First-principles data

When rhombohedral barium lead arsenide (BaPb2As2) (space group R-3m, rhombohedral) is calculated with DFT-HSE06, the calculated direct gap E_g^dir is 0.10 eV.